Relaxed structures from a DFT study of these cases:
- a layer of atomic F on the Co/Si-terminated CoSi(100) surface; 5.1 F atoms/nm²
- subsurface interstitial F under the Co/Si-terminated CoSi(100) surface
- inward diffusion of F at the Co/Si-terminated CoSi(100) surface
- outward diffusion of F at the Co/Si-terminated CoSi(100) surface
- the transition state for diffusion of F into the Co/Si-terminated CoSi(100) surface

They can include metastable forms, forms that only their symmetry keeps from distorting, and reference structures, such as a clean host or a free molecule. Many lattices were held, and may come from another functional. Learned potentials proposed many of the starting structures, and made any amorphous part.

A slab (40 Co, 4 F and 40 Si atoms), relaxed in rev-vdW-DF2 with the first 24 atoms held:
84
Lattice="8.833 0 0 0 8.833 0 0 0 23.3" pbc="T T F"
Co 3.776 1.568 5.5
Co 8.193 1.568 5.5
Co 3.776 5.985 5.5
Co 8.193 5.985 5.5
Si 2.903 3.722 5.555
Si 7.319 3.722 5.555
Si 2.903 8.139 5.555
Si 7.319 8.139 5.555
Si 1.514 1.514 6.374
Si 5.93 1.514 6.374
Co 0.64 3.776 6.428
Co 5.056 3.776 6.428
Si 1.514 5.93 6.374
Si 5.93 5.93 6.374
Co 0.64 8.193 6.428
Co 5.056 8.193 6.428
Co 2.848 2.848 7.708
Co 7.265 2.848 7.708
Co 2.848 7.265 7.708
Co 7.265 7.265 7.708
Si 3.722 0.695 7.763
Si 8.139 0.695 7.763
Si 3.722 5.111 7.763
Si 8.139 5.111 7.763
Co 1.577 0.631 8.632
Co 5.993 0.631 8.632
Si 0.688 2.893 8.566
Si 5.105 2.893 8.566
Co 1.577 5.048 8.632
Co 5.993 5.048 8.632
Si 0.688 7.31 8.566
Si 5.105 7.31 8.566
Co 3.783 1.554 9.919
Co 8.199 1.554 9.919
Co 3.783 5.97 9.919
Co 8.199 5.97 9.919
Si 2.904 3.711 9.974
Si 7.321 3.71 9.974
Si 2.904 8.127 9.974
Si 7.321 8.127 9.974
Si 1.515 1.498 10.791
Si 5.932 1.498 10.791
Co 0.641 3.765 10.836
Co 5.057 3.765 10.836
Si 1.515 5.914 10.791
Si 5.932 5.914 10.791
Co 0.641 8.181 10.836
Co 5.057 8.181 10.836
Co 2.828 2.836 12.118
Co 7.244 2.836 12.118
Co 2.828 7.253 12.118
Co 7.244 7.253 12.118
Si 3.729 0.677 12.202
Si 8.146 0.677 12.202
Si 3.729 5.093 12.202
Si 8.146 5.093 12.202
Co 1.59 0.669 13.041
Co 6.006 0.669 13.04
Si 0.688 2.904 12.995
Si 5.104 2.904 12.995
Co 1.589 5.086 13.04
Co 6.006 5.086 13.04
Si 0.688 7.321 12.995
Si 5.104 7.321 12.995
Co 3.733 1.572 14.286
Co 8.149 1.572 14.286
Co 3.732 5.988 14.286
Co 8.149 5.988 14.286
Si 2.855 3.702 14.536
Si 7.271 3.702 14.536
Si 2.855 8.118 14.535
Si 7.271 8.118 14.536
Co 0.622 3.818 15.031
Co 5.039 3.818 15.031
Co 0.622 8.234 15.031
Co 5.039 8.234 15.031
Si 1.436 1.642 15.317
Si 5.853 1.642 15.317
Si 1.436 6.058 15.317
Si 5.853 6.059 15.317
F 1.765 1.412 16.913
F 6.181 1.413 16.913
F 1.765 5.829 16.913
F 6.181 5.829 16.913

A slab (40 Co, 4 F and 40 Si atoms), relaxed in rev-vdW-DF2 with the first 24 atoms held:
84
Lattice="8.833 0 0 0 8.833 0 0 0 23.3" pbc="T T F"
Co 3.776 1.568 5.5
Co 8.193 1.568 5.5
Co 3.776 5.985 5.5
Co 8.193 5.985 5.5
Si 2.903 3.722 5.555
Si 7.319 3.722 5.555
Si 2.903 8.139 5.555
Si 7.319 8.139 5.555
Si 1.514 1.514 6.374
Si 5.93 1.514 6.374
Co 0.64 3.776 6.428
Co 5.056 3.776 6.428
Si 1.514 5.93 6.374
Si 5.93 5.93 6.374
Co 0.64 8.193 6.428
Co 5.056 8.193 6.428
Co 2.848 2.848 7.708
Co 7.265 2.848 7.708
Co 2.848 7.265 7.708
Co 7.265 7.265 7.708
Si 3.722 0.695 7.763
Si 8.139 0.695 7.763
Si 3.722 5.111 7.763
Si 8.139 5.111 7.763
Co 1.581 0.625 8.636
Co 5.99 0.627 8.621
Si 0.692 2.899 8.564
Si 5.107 2.899 8.565
Co 1.575 5.048 8.636
Co 5.993 5.055 8.64
Si 0.684 7.312 8.565
Si 5.107 7.307 8.565
Co 8.236 1.54 9.886
Co 3.769 1.564 9.916
Co 3.786 5.975 9.917
Co 8.192 5.981 9.937
Si 2.904 3.715 9.98
Si 7.324 3.714 9.977
Si 2.906 8.136 9.975
Si 7.32 8.131 9.981
Si 1.511 1.503 10.802
Si 5.9 1.471 10.752
Si 1.578 5.943 10.756
Si 5.92 5.923 10.827
Co 5.052 8.186 10.829
Co 0.628 3.782 10.863
Co 5.057 3.772 10.855
Co 0.641 8.177 10.852
Co 7.255 2.644 11.983
Co 2.844 2.848 12.122
Co 2.828 7.293 12.137
Si 3.727 0.695 12.204
Si 3.707 5.138 12.215
Si 8.389 5.371 12.162
Co 7.236 7.282 12.169
Si 8.174 0.64 12.265
Si 0.743 2.873 13.019
Si 5.083 2.907 12.994
Si 5.054 7.392 13.037
Co 1.6 0.69 13.071
Co 5.996 0.665 13.053
Co 1.61 5.127 13.082
Co 5.777 5.263 13.089
Si 0.739 7.388 13.076
F 7.415 4.195 13.16
Co 3.708 1.606 14.317
Co 8.178 1.583 14.402
Co 3.714 6.054 14.369
Co 8.208 6.106 14.43
Si 2.884 3.756 14.548
Si 2.87 8.179 14.623
Si 7.273 8.17 14.637
Si 5.879 1.624 15.143
Co 0.637 3.83 15.057
Co 5.097 3.82 15.089
Co 0.656 8.289 15.106
Co 5.055 8.298 15.133
Si 1.493 1.656 15.377
Si 7.318 3.604 15.413
Si 1.508 6.12 15.391
Si 5.851 6.087 15.403
F 1.813 1.555 16.99
F 1.764 5.815 16.987
F 6.104 6.032 17.037

A slab (40 Co, 4 F and 40 Si atoms), relaxed in rev-vdW-DF2 with the first 24 atoms held:
84
Lattice="8.833 0 0 0 8.833 0 0 0 23.3" pbc="T T F"
Co 3.776 1.568 5.5
Co 8.193 1.568 5.5
Co 3.776 5.985 5.5
Co 8.193 5.985 5.5
Si 2.903 3.722 5.555
Si 7.319 3.722 5.555
Si 2.903 8.139 5.555
Si 7.319 8.139 5.555
Si 1.514 1.514 6.374
Si 5.93 1.514 6.374
Co 0.64 3.776 6.428
Co 5.056 3.776 6.428
Si 1.514 5.93 6.374
Si 5.93 5.93 6.374
Co 0.64 8.193 6.428
Co 5.056 8.193 6.428
Co 2.848 2.848 7.708
Co 7.265 2.848 7.708
Co 2.848 7.265 7.708
Co 7.265 7.265 7.708
Si 3.722 0.695 7.763
Si 8.139 0.695 7.763
Si 3.722 5.111 7.763
Si 8.139 5.111 7.763
Co 1.576 0.633 8.632
Co 5.992 0.635 8.628
Si 0.687 2.895 8.569
Si 5.106 2.895 8.567
Co 1.578 5.045 8.634
Co 5.994 5.044 8.632
Si 0.689 7.31 8.563
Si 5.106 7.309 8.565
Co 3.783 1.555 9.914
Co 8.198 1.555 9.923
Co 3.784 5.97 9.919
Co 8.209 5.965 9.912
Si 2.906 3.712 9.977
Si 7.325 3.711 9.984
Si 2.903 8.125 9.973
Si 7.323 8.13 9.959
Si 1.508 1.504 10.791
Si 5.936 1.503 10.787
Co 0.637 3.771 10.845
Co 5.063 3.767 10.843
Si 1.518 5.915 10.794
Si 5.93 5.909 10.79
Co 0.638 8.188 10.825
Co 5.058 8.176 10.828
Co 2.831 2.84 12.119
Co 7.265 2.831 12.136
Co 7.249 7.238 12.062
Co 2.825 7.253 12.116
Si 8.134 0.637 12.248
Si 3.723 0.668 12.175
Si 3.736 5.104 12.202
Si 8.154 5.107 12.243
Co 1.591 0.676 13.028
Co 5.985 0.658 12.988
Si 0.686 2.895 12.999
Si 5.102 2.903 12.989
Si 0.645 7.304 12.961
Si 5.172 7.336 13.021
Co 1.587 5.096 13.052
Co 6.023 5.09 13.084
Co 8.132 1.54 14.34
Co 3.71 1.551 14.259
Co 3.769 6.009 14.274
Co 8.126 6.039 14.375
Si 2.877 3.71 14.51
Si 7.305 3.717 14.521
Si 2.867 8.115 14.525
Co 0.628 8.23 14.94
Co 0.639 3.819 15.034
Si 5.883 1.585 15.109
Co 5.064 3.749 15.066
Co 5.065 8.252 15.074
Si 1.453 1.643 15.296
Si 1.451 6.076 15.297
Si 5.866 6.074 15.296
Si 7.319 8.192 15.538
F 1.792 1.384 16.883
F 5.963 5.508 16.854
F 1.807 5.848 16.885
F 7.378 8.275 17.181

A slab (40 Co, 4 F and 40 Si atoms), relaxed in rev-vdW-DF2 with the first 24 atoms held:
84
Lattice="8.833 0 0 0 8.833 0 0 0 23.3" pbc="T T F"
Co 3.776 1.568 5.5
Co 8.193 1.568 5.5
Co 3.776 5.985 5.5
Co 8.193 5.985 5.5
Si 2.903 3.722 5.555
Si 7.319 3.722 5.555
Si 2.903 8.139 5.555
Si 7.319 8.139 5.555
Si 1.514 1.514 6.374
Si 5.93 1.514 6.374
Co 0.64 3.776 6.428
Co 5.056 3.776 6.428
Si 1.514 5.93 6.374
Si 5.93 5.93 6.374
Co 0.64 8.193 6.428
Co 5.056 8.193 6.428
Co 2.848 2.848 7.708
Co 7.265 2.848 7.708
Co 2.848 7.265 7.708
Co 7.265 7.265 7.708
Si 3.722 0.695 7.763
Si 8.139 0.695 7.763
Si 3.722 5.111 7.763
Si 8.139 5.111 7.763
Co 1.576 0.627 8.635
Co 5.99 0.64 8.631
Si 0.691 2.889 8.564
Si 5.098 2.905 8.56
Co 1.573 5.045 8.632
Co 5.991 5.055 8.641
Si 0.693 7.307 8.568
Si 5.101 7.31 8.56
Co 3.77 1.559 9.915
Co 8.188 1.552 9.923
Co 3.798 5.961 9.92
Co 8.201 5.975 9.937
Si 7.309 8.09 9.939
Si 2.889 3.708 9.99
Si 7.316 3.726 9.96
Si 2.914 8.12 9.973
Si 1.534 1.47 10.794
Si 5.889 1.551 10.772
Co 0.644 3.763 10.837
Si 1.522 5.903 10.796
Si 5.927 5.917 10.826
Co 5.085 8.178 10.83
Co 5.024 3.775 10.85
Co 0.632 8.172 10.875
Si 7.911 0.643 12.013
Co 7.205 2.91 12.094
Co 2.875 7.193 12.072
Si 3.825 0.692 12.172
Co 2.776 2.821 12.169
Si 8.126 5.138 12.19
Co 7.25 7.278 12.175
Si 3.739 5.072 12.258
Co 1.841 0.415 12.959
Si 5.08 2.888 13.033
Si 0.595 3.113 13.014
Si 0.715 7.286 13.037
Si 5.107 7.336 13.045
Co 5.987 0.684 13.117
Co 1.597 5.12 13.112
Co 6.002 5.073 13.098
F 0.181 1.297 13.413
Co 3.644 1.535 14.32
Co 8.187 5.948 14.331
Co 3.768 6.01 14.336
Si 2.765 3.62 14.54
Si 7.242 3.593 14.489
Si 7.3 8.013 14.661
Si 2.892 8.117 14.668
Co 0.567 3.684 15.128
Co 4.937 3.805 15.075
Co 7.743 1.387 15.197
Co 0.688 8.18 15.176
Co 5.077 8.258 15.162
Si 1.491 6.025 15.329
Si 5.89 6.022 15.348
Si 5.595 1.674 15.391
Si 1.183 1.559 15.884
F 1.72 5.592 16.904
F 6.177 5.677 16.936
F 1.877 1.593 17.359

A slab (40 Co, 4 F and 40 Si atoms), relaxed in rev-vdW-DF2 with the first 24 atoms held:
84
Lattice="8.833 0 0 0 8.833 0 0 0 23.3" pbc="T T F"
Co 3.776 1.568 5.5
Co 8.193 1.568 5.5
Co 3.776 5.985 5.5
Co 8.193 5.985 5.5
Si 2.903 3.722 5.555
Si 7.319 3.722 5.555
Si 2.903 8.139 5.555
Si 7.319 8.139 5.555
Si 1.514 1.514 6.374
Si 5.93 1.514 6.374
Co 0.64 3.776 6.428
Co 5.056 3.776 6.428
Si 1.514 5.93 6.374
Si 5.93 5.93 6.374
Co 0.64 8.193 6.428
Co 5.056 8.193 6.428
Co 2.848 2.848 7.708
Co 7.265 2.848 7.708
Co 2.848 7.265 7.708
Co 7.265 7.265 7.708
Si 3.722 0.695 7.763
Si 8.139 0.695 7.763
Si 3.722 5.111 7.763
Si 8.139 5.111 7.763
Co 1.572 0.625 8.627
Co 6 0.627 8.64
Si 0.686 2.887 8.555
Si 5.105 2.896 8.561
Co 1.572 5.049 8.624
Co 5.988 5.053 8.636
Si 0.691 7.312 8.563
Si 5.103 7.312 8.57
Co 3.803 1.547 9.901
Co 8.195 1.557 9.926
Co 8.206 5.979 9.908
Si 2.904 3.713 9.965
Si 7.314 3.711 9.967
Co 3.776 5.982 9.956
Si 2.919 8.148 9.976
Si 7.333 8.135 9.984
Si 1.49 1.468 10.768
Si 5.93 1.52 10.789
Co 0.622 3.792 10.836
Co 5.039 3.79 10.847
Si 1.518 5.941 10.766
Si 6.004 5.941 10.764
Co 0.647 8.173 10.864
Co 5.076 8.189 10.853
Co 2.798 2.701 12.025
Co 7.259 2.847 12.113
Co 2.839 7.301 12.144
Si 8.165 0.681 12.233
Si 8.19 5.088 12.229
Si 3.968 5.363 12.196
Co 7.3 7.261 12.152
Si 3.735 0.666 12.258
F 2.633 4.464 12.851
Co 6.008 0.715 13.027
Si 0.663 2.864 12.983
Si 5.084 2.906 12.975
Co 1.578 0.666 13.11
Co 6.056 5.109 13.051
Si 0.728 7.302 13.056
Si 5.202 7.419 13.055
Co 3.678 1.649 14.37
Co 8.174 1.58 14.361
Co 8.08 6.01 14.353
Co 4.062 6.081 14.419
Si 7.285 3.711 14.5
Si 2.906 8.142 14.588
Si 7.291 8.227 14.592
Co 1.821 5.983 14.671
Co 5.061 3.827 15.017
Co 0.631 3.875 15.016
Si 2.868 3.834 15.149
Co 0.625 8.142 15.137
Co 5.112 8.346 15.143
Si 5.887 1.666 15.173
Si 1.451 1.699 15.302
Si 6.027 6.139 15.458
Si 0.38 6.168 16.232
F 1.62 1.242 16.887
F 6.211 5.844 17.07
F 0.265 5.833 17.8

A slab (40 Co, 4 F and 40 Si atoms), relaxed in rev-vdW-DF2 with the first 24 atoms held:
84
Lattice="8.833 0 0 0 8.833 0 0 0 23.3" pbc="T T F"
Co 3.776 1.568 5.5
Co 8.193 1.568 5.5
Co 3.776 5.985 5.5
Co 8.193 5.985 5.5
Si 2.903 3.722 5.555
Si 7.319 3.722 5.555
Si 2.903 8.139 5.555
Si 7.319 8.139 5.555
Si 1.514 1.514 6.374
Si 5.93 1.514 6.374
Co 0.64 3.776 6.428
Co 5.056 3.776 6.428
Si 1.514 5.93 6.374
Si 5.93 5.93 6.374
Co 0.64 8.193 6.428
Co 5.056 8.193 6.428
Co 2.848 2.848 7.708
Co 7.265 2.848 7.708
Co 2.848 7.265 7.708
Co 7.265 7.265 7.708
Si 3.722 0.695 7.763
Si 8.139 0.695 7.763
Si 3.722 5.111 7.763
Si 8.139 5.111 7.763
Si 5.102 7.297 8.544
Co 1.578 0.635 8.641
Co 5.998 0.666 8.617
Si 0.689 2.893 8.569
Si 5.101 2.898 8.573
Co 1.578 5.041 8.631
Co 5.988 5.036 8.629
Si 0.695 7.311 8.569
Co 3.767 1.568 9.931
Co 8.2 1.563 9.925
Co 8.211 5.948 9.908
Co 3.76 5.97 9.937
Si 7.355 8.128 9.932
Si 2.896 3.723 9.997
Si 7.314 3.71 9.988
Si 2.889 8.127 10.005
Co 5.142 8.207 10.659
Si 1.501 1.509 10.812
Si 5.947 1.507 10.798
Si 1.474 5.874 10.799
Si 5.932 5.907 10.775
Co 0.625 8.212 10.84
Co 0.63 3.752 10.855
Co 5.047 3.755 10.869
Co 7.323 7.214 12.041
Co 7.258 2.826 12.141
Co 2.609 7.173 12.138
Si 3.715 0.818 12.168
Co 2.795 2.879 12.162
Si 8.144 0.66 12.273
Si 3.698 5.071 12.311
Si 8.153 5.069 12.266
F 4.488 7.573 12.457
Si 0.664 2.901 13.033
Si 5.104 2.866 13.037
Co 5.994 4.985 13.029
Co 1.596 0.645 13.066
Co 6.033 0.693 13.073
Co 1.537 5.074 13.145
Si 0.591 7.317 13.059
Si 5.767 7.101 13.621
Co 3.679 1.543 14.323
Co 8.142 1.604 14.393
Co 7.982 6.061 14.41
Co 3.721 5.924 14.501
Si 2.826 3.699 14.595
Si 2.836 8.075 14.62
Si 7.228 3.77 14.675
Co 0.586 3.822 15.085
Co 0.622 8.243 15.084
Si 7.28 8.366 15.115
Si 5.847 1.585 15.216
Co 5.01 3.695 15.158
Co 5.032 8.234 15.292
Si 1.446 1.647 15.354
Si 1.354 6.058 15.392
Si 5.724 5.792 15.728
F 1.748 1.437 16.962
F 1.615 5.833 17.006
F 6.103 5.895 17.315

A slab (40 Co, 4 F and 40 Si atoms), relaxed in rev-vdW-DF2 with the first 24 atoms held:
84
Lattice="8.833 0 0 0 8.833 0 0 0 23.3" pbc="T T F"
Co 3.776 1.568 5.5
Co 8.193 1.568 5.5
Co 3.776 5.985 5.5
Co 8.193 5.985 5.5
Si 2.903 3.722 5.555
Si 7.319 3.722 5.555
Si 2.903 8.139 5.555
Si 7.319 8.139 5.555
Si 1.514 1.514 6.374
Si 5.93 1.514 6.374
Co 0.64 3.776 6.428
Co 5.056 3.776 6.428
Si 1.514 5.93 6.374
Si 5.93 5.93 6.374
Co 0.64 8.193 6.428
Co 5.056 8.193 6.428
Co 2.848 2.848 7.708
Co 7.265 2.848 7.708
Co 2.848 7.265 7.708
Co 7.265 7.265 7.708
Si 3.722 0.695 7.763
Si 8.139 0.695 7.763
Si 3.722 5.111 7.763
Si 8.139 5.111 7.763
Co 1.579 0.642 8.636
Co 5.992 0.631 8.645
Si 0.688 2.888 8.573
Si 5.109 2.911 8.582
Co 1.602 5.022 8.622
Si 0.724 7.346 8.554
Si 5.104 7.319 8.578
Co 5.998 5.074 8.688
Co 8.275 6.024 9.748
Co 8.188 1.536 9.927
Co 3.778 1.556 9.928
Co 3.74 5.988 9.923
Si 2.91 3.704 9.988
Si 7.339 3.694 9.982
Si 2.882 8.138 10.002
Si 7.299 8.121 10.031
Si 1.517 1.505 10.794
Si 5.905 1.512 10.801
Co 0.678 3.706 10.827
Si 1.55 5.897 10.789
Co 5.058 3.803 10.861
Si 5.777 5.982 10.884
Co 0.629 8.209 10.891
Co 5.028 8.196 10.87
F 8.003 5.752 11.646
Co 7.234 2.8 12.122
Co 2.846 2.854 12.147
Si 3.7 0.697 12.231
Co 2.79 7.269 12.171
Si 8.118 0.692 12.287
Si 3.706 5.107 12.275
Co 7.143 7.417 12.339
Si 0.742 2.811 12.987
Si 8.113 4.658 13.021
Co 1.567 0.68 13.07
Co 5.925 0.715 13.091
Si 5.096 2.955 13.074
Co 1.572 5.134 13.08
Si 0.656 7.36 13.11
Si 5.019 7.375 13.119
Co 5.869 5.126 13.227
Co 3.633 1.633 14.33
Co 8.064 1.654 14.409
Co 3.663 6.056 14.391
Si 2.767 3.772 14.563
Co 8.029 6.142 14.615
Si 2.787 8.181 14.627
Si 7.186 8.27 14.738
Co 0.491 3.888 14.975
Co 0.575 8.312 15.122
Si 5.778 1.647 15.222
Co 4.934 3.794 15.213
Si 7.137 3.822 15.221
Co 4.957 8.328 15.187
Si 1.382 1.7 15.367
Si 1.394 6.123 15.458
Si 5.714 6.091 15.509
F 1.68 1.635 16.984
F 1.762 5.847 17.034
F 5.913 6.073 17.148

A slab (40 Co, 4 F and 40 Si atoms), relaxed in rev-vdW-DF2 with the first 24 atoms held:
84
Lattice="8.833 0 0 0 8.833 0 0 0 23.3" pbc="T T F"
Co 3.776 1.568 5.5
Co 8.193 1.568 5.5
Co 3.776 5.985 5.5
Co 8.193 5.985 5.5
Si 2.903 3.722 5.555
Si 7.319 3.722 5.555
Si 2.903 8.139 5.555
Si 7.319 8.139 5.555
Si 1.514 1.514 6.374
Si 5.93 1.514 6.374
Co 0.64 3.776 6.428
Co 5.056 3.776 6.428
Si 1.514 5.93 6.374
Si 5.93 5.93 6.374
Co 0.64 8.193 6.428
Co 5.056 8.193 6.428
Co 2.848 2.848 7.708
Co 7.265 2.848 7.708
Co 2.848 7.265 7.708
Co 7.265 7.265 7.708
Si 3.722 0.695 7.763
Si 8.139 0.695 7.763
Si 3.722 5.111 7.763
Si 8.139 5.111 7.763
Co 1.601 0.604 8.622
Si 0.725 2.932 8.554
Si 5.104 2.903 8.578
Co 5.992 5.047 8.647
Co 1.579 5.06 8.637
Si 0.686 7.304 8.574
Si 5.109 7.324 8.582
Co 5.999 0.657 8.686
Co 8.273 1.61 9.746
Co 3.735 1.571 9.917
Co 3.781 5.969 9.933
Co 8.188 5.954 9.931
Si 2.883 3.724 10.003
Si 7.301 3.71 10.031
Si 2.907 8.115 9.986
Si 7.337 8.109 9.983
Si 1.545 1.482 10.784
Si 1.518 5.92 10.797
Si 5.904 5.921 10.816
Co 0.674 8.121 10.832
Si 5.777 1.561 10.869
Co 0.633 3.796 10.891
Co 5.029 3.78 10.872
Co 5.056 8.207 10.852
F 7.997 1.351 11.641
Co 7.226 7.22 12.127
Co 2.851 7.261 12.145
Si 3.692 0.679 12.243
Co 2.787 2.854 12.173
Si 3.714 5.116 12.25
Co 7.151 3.026 12.336
Si 8.117 5.12 12.297
Si 8.125 0.242 13.006
Si 0.75 7.224 12.99
Co 1.569 0.71 13.065
Si 5.011 2.949 13.091
Si 0.655 2.953 13.112
Co 1.577 5.1 13.077
Si 5.105 7.362 13.092
Co 5.858 0.69 13.15
Co 5.929 5.145 13.154
Co 3.611 1.611 14.36
Co 3.679 6.049 14.353
Co 8.073 6.092 14.41
Co 8.032 1.726 14.608
Si 2.799 3.771 14.621
Si 2.77 8.166 14.554
Si 7.222 3.883 14.692
Co 0.494 8.308 14.972
Co 0.593 3.902 15.136
Co 4.972 3.81 15.164
Si 7.133 8.207 15.205
Co 4.931 8.264 15.223
Si 5.748 1.63 15.271
Si 1.394 1.699 15.442
Si 1.397 6.122 15.381
Si 5.737 6.068 15.443
F 1.775 1.433 17.018
F 6.009 5.775 17.049
F 1.675 6.06 17.001

A slab (40 Co, 4 F and 40 Si atoms), relaxed in rev-vdW-DF2 with the first 24 atoms held:
84
Lattice="8.833 0 0 0 8.833 0 0 0 23.3" pbc="T T F"
Co 3.776 1.568 5.5
Co 8.193 1.568 5.5
Co 3.776 5.985 5.5
Co 8.193 5.985 5.5
Si 2.903 3.722 5.555
Si 7.319 3.722 5.555
Si 2.903 8.139 5.555
Si 7.319 8.139 5.555
Si 1.514 1.514 6.374
Si 5.93 1.514 6.374
Co 0.64 3.776 6.428
Co 5.056 3.776 6.428
Si 1.514 5.93 6.374
Si 5.93 5.93 6.374
Co 0.64 8.193 6.428
Co 5.056 8.193 6.428
Co 2.848 2.848 7.708
Co 7.265 2.848 7.708
Co 2.848 7.265 7.708
Co 7.265 7.265 7.708
Si 3.722 0.695 7.763
Si 8.139 0.695 7.763
Si 3.722 5.111 7.763
Si 8.139 5.111 7.763
Si 0.685 2.877 8.53
Co 1.571 0.617 8.628
Co 5.994 0.624 8.626
Si 5.11 2.897 8.571
Co 1.582 5.099 8.613
Co 5.994 5.055 8.642
Si 0.681 7.311 8.58
Si 5.105 7.308 8.571
Co 3.784 1.536 9.906
Co 8.166 1.553 9.932
Si 2.941 3.719 9.925
Co 3.782 5.983 9.931
Si 7.296 3.71 10.007
Co 8.185 5.973 9.962
Si 2.888 8.123 9.991
Si 7.312 8.137 9.996
Co 0.741 3.776 10.6
Si 1.507 1.506 10.768
Si 5.877 1.458 10.782
Co 5.033 3.808 10.846
Si 1.531 5.906 10.831
Si 5.924 5.926 10.824
Co 0.63 8.176 10.87
Co 5.039 8.166 10.853
Co 6.994 2.731 12.141
Co 2.895 2.826 12.055
Si 3.722 0.666 12.244
Si 8.169 5.29 12.222
Co 2.836 7.254 12.155
Co 7.211 7.319 12.168
Si 8.112 0.671 12.296
Si 3.728 5.104 12.282
F 0.003 3.268 12.393
Co 1.567 0.616 13.018
Si 5.09 7.329 13.049
Co 5.935 0.64 13.103
Si 4.996 2.926 13.07
Co 6.036 5.068 13.081
Si 0.697 7.322 13.053
Co 1.639 5.165 13.179
Si 1.262 2.728 13.535
Co 3.547 1.648 14.393
Co 8.134 6.007 14.373
Co 3.781 6.062 14.399
Co 8.086 1.543 14.489
Si 7.276 3.741 14.646
Si 7.232 8.135 14.626
Si 2.814 8.175 14.653
Si 2.891 3.962 14.913
Co 5.063 3.809 15.142
Co 0.587 8.204 15.119
Co 5.015 8.289 15.15
Si 5.789 1.633 15.193
Co 0.629 3.807 15.251
Si 1.426 6.084 15.445
Si 5.887 6.074 15.399
Si 1.302 1.466 15.671
F 6.161 5.903 17.016
F 1.709 5.985 17.069
F 1.687 1.514 17.261

A slab (40 Co, 4 F and 40 Si atoms), relaxed in rev-vdW-DF2 with the first 24 atoms held:
84
Lattice="8.833 0 0 0 8.833 0 0 0 23.3" pbc="T T F"
Co 3.776 1.568 5.5
Co 8.193 1.568 5.5
Co 3.776 5.985 5.5
Co 8.193 5.985 5.5
Si 2.903 3.722 5.555
Si 7.319 3.722 5.555
Si 2.903 8.139 5.555
Si 7.319 8.139 5.555
Si 1.514 1.514 6.374
Si 5.93 1.514 6.374
Co 0.64 3.776 6.428
Co 5.056 3.776 6.428
Si 1.514 5.93 6.374
Si 5.93 5.93 6.374
Co 0.64 8.193 6.428
Co 5.056 8.193 6.428
Co 2.848 2.848 7.708
Co 7.265 2.848 7.708
Co 2.848 7.265 7.708
Co 7.265 7.265 7.708
Si 3.722 0.695 7.763
Si 8.139 0.695 7.763
Si 3.722 5.111 7.763
Si 8.139 5.111 7.763
Si 0.688 2.876 8.547
Co 1.575 0.626 8.634
Co 5.994 0.634 8.642
Si 5.098 2.899 8.569
Co 1.577 5.048 8.596
Co 5.988 5.058 8.64
Si 0.681 7.317 8.558
Si 5.104 7.317 8.568
Co 8.183 1.539 9.93
Co 3.784 1.557 9.937
Si 7.313 3.694 9.944
Co 3.776 5.985 9.919
Co 8.189 5.966 9.934
Si 2.896 3.716 9.993
Si 2.91 8.147 10
Si 7.32 8.129 9.987
Co 0.658 3.722 10.727
Si 1.543 5.96 10.676
Si 1.524 1.512 10.787
Si 5.933 1.528 10.798
Co 5.057 3.78 10.848
Si 5.89 5.949 10.805
Co 0.653 8.184 10.86
Co 5.063 8.187 10.856
Co 7.303 2.882 12.137
Si 7.974 5.108 12.071
Si 3.721 0.67 12.226
Si 8.151 0.72 12.219
Co 2.824 2.86 12.157
Si 3.66 5.063 12.248
Co 2.782 7.218 12.165
Co 7.283 7.278 12.172
F 0.736 5.097 12.852
Co 5.997 0.714 13.02
Si 0.728 2.864 13.028
Si 5.095 2.917 13.006
Si 5.151 7.363 13.023
Co 1.587 0.689 13.073
Co 6.016 5.076 13.083
Si 0.603 7.484 13.068
Co 3.664 1.602 14.32
Co 3.945 5.994 14.273
Co 8.168 1.6 14.377
Si 2.826 3.82 14.477
Co 1.66 6.008 14.523
Co 7.866 6.082 14.546
Si 7.273 3.735 14.573
Si 2.84 8.067 14.556
Si 7.211 8.28 14.634
Co 5.047 3.794 15.076
Co 5.016 8.314 15.106
Si 5.847 1.643 15.181
Co 0.615 3.816 15.155
Co 0.561 8.179 15.158
Si 1.472 1.658 15.347
Si 5.802 6.107 15.526
Si 0.397 6.116 16.243
F 1.724 1.323 16.944
F 5.886 5.831 17.149
F 0.413 5.94 17.843
